Simulation summary

According to HSE06 on r2SCAN geometries, an In atom (neighbours O at 2.03, 2.05, 2.07 and 2.13 Å; nearest metal Zn at 3.11 Å; 2.36 Å from the defect) at an O vacancy (charge +2; the missing O was bonded to 2 In and 1 Ga; nearest metals In at 2.4 Å, In at 2.5 Å, Ga at 2.9 Å, Ga at 3.0 Å and Zn at 3.1 Å) in amorphous InGaZnO4 of low density (5.53 g/cm³) (remark: such values missed their lab check, which had only other elements; a learned potential made the glass) has a ¹¹⁵In nuclear quadrupole coupling constant (C_Q) of -340 MHz and a quadrupole asymmetry parameter η of 0.55.